DFT results

When NaLaTi2O6 [No. 123] is calculated with PBEsol, the formation energy from the elements is -3.15 eV per atom.

When NbWO4 [No. 65] is calculated with PBE, the formation energy from the elements is -2.19 eV per atom.

When AgAu4Al [P-6m2] is calculated with PET-OMat-S (machine-learned potential), the formation energy from the elements is -0.15 eV per atom.

When Y2CuO4 [No. 139] is calculated with PBEsol, the formation energy from the elements is -2.81 eV per atom.

When ordered Ta0.5Nb0.5Te2 [No. 187] is calculated with rev-vdW-DF2, the formation energy from the elements is -0.37 eV per atom.

When ZrSiO4 [P21] is calculated with PBE, the formation energy from the elements is -3.03 eV per atom. When ZrSiO4 (zircon, I41/amd) is measured, the formation enthalpy is -2023.8 kJ/mol (298 K).

We ran SevenNet-l3i5 (machine-learned potential) on ordered Mg0.5Zn0.5Te [No. 160] and found that its formation energy from the elements is -0.67 eV per atom.

When Li2CrSe2 [P-4m2] is calculated with PBEsol, the formation energy from the elements is -0.72 eV per atom.

We ran SevenNet-l3i5 (machine-learned potential) on ordered Hf0.25Zr0.5Ti0.25O2 [No. 12] and found that its formation energy from the elements is -3.26 eV per atom.

We ran PBE+D3(BJ) on Ge3N4 [P31c] (remark: doubtful: it includes the strain energy of another functional's geometry) and found that its formation energy from the elements is -0.13 eV per atom. In experiments on Ge3N4 (phase not stated), the formation enthalpy is -15.1 kcal/mol (298 K).

When La2HfN2Se2 [No. 187] is calculated with MACE-MPA-0 (machine-learned potential), the formation energy from the elements is -1.25 eV per atom.

When InGaBi2 [R-3m] is calculated with LAK (remark: doubtful: it includes the strain energy of another functional's geometry), the formation energy from the elements is 0.21 eV per atom.

When B3 BeS is calculated with r²SCAN, the formation energy from the elements is -1.23 eV per atom. In the lab, it shows a formation enthalpy of -56.1 kcal/mol (298 K).

When Ho3ScN4 [No. 221] is calculated with SevenNet-l3i5 (machine-learned potential) (remark: not the ground state), the formation energy from the elements is -1.77 eV per atom.

When BaAl2HfO6 [No. 44] is calculated with SevenNet-l3i5 (machine-learned potential), the formation energy from the elements is -2.92 eV per atom.

We ran r²SCAN on chalcopyrite MgSiN2 [No. 122] (remark: doubtful: it includes the strain energy of another functional's geometry) and found that its formation energy from the elements is -1.34 eV per atom.